Computed values

BiTe (P-3m1)
functional: r²SCAN+rVV10
solar absorptivity of the opaque material: 37 %
fraction of daylight transmitted by a 10-nm-thick film: 6 %
hyperbolic spectral bandwidth Δ(ħω): 0.00 eV
average interband contribution to Im(ε) in the 800–2500 nm range: 22

KCm(NH2)4 (C2/c)
functional: r²SCAN shifted to the HSE06 gap
refractive index in the long-wavelength limit: 1.70
high-frequency dielectric constant ε∞: 2.88
n at 589 nm: 1.73
birefringence in the long-wavelength limit: 0.034
birefringence at 589 nm: 0.043
Abbe no.: 30

TlLaI (P-3m1)
functional: r²SCAN+rVV10
atomic volume: 36.9 Å3/atom

CsKSnF6 (P312)
functional: r2SCAN
average Bader volume of Cs: 38.3 Å^3
average Bader volume of K: 20.0 Å^3
average Bader volume of Sn: 9.3 Å^3
average Bader volume of F: 18.0 Å^3